First-principles data

| Compound | Case | Method | d_min(Fe–O), q = -1 [Å] | Fe off-site displacement, q = -1 [Å] | d_min(Fe–O), q = -2 [Å] | Fe off-site displacement, q = -2 [Å] | d_min(Fe–O), q = -4 [Å] | Fe off-site displacement, q = -4 [Å] |
|---|---|---|---|---|---|---|---|---|
| alpha-beryllium oxide | substitutional Fe impurity at the Be site (Fe_Be) | DD-RSH-CAM | 1.98 | 0.01 | 1.98 | 0.16 | 1.98 | 0.08 |